{"compound": "TaCuB", "space_group": "Cmcm, #63", "system": "under an applied pressure of 8 GPa", "method": "r2SCAN meta-GGA", "DOS near EF (about ±0.2 eV) [states/eV per atom]": 0.335}
{"compound": "SrSb4O6Br2", "space_group": "I4/mmm, #139", "system": "(001) biaxial strain, ε = +1.5%", "method": "r2SCAN+D3(BJ)-ATM", "elastic strain energy [meV atom⁻¹]": 4.721, "mean in-plane stress σ∥ (positive = tensile) [GPa]": 2.788}
{"compound": "Rh7Cd", "space_group": "Fm-3m", "method": "WC", "DOS near EF (about ±0.2 eV) [states/eV per atom]": 1.250}
{"compound": "KAu2P", "space_group": "I-42d, #122", "system": "(001) biaxial strain, ε = +1.5%", "method": "MACE-MPA-0 (machine-learned potential)", "remark": "doubtful", "elastic strain energy [meV atom⁻¹]": 0.564, "mean in-plane stress σ∥ (positive = tensile) [GPa]": 0.186}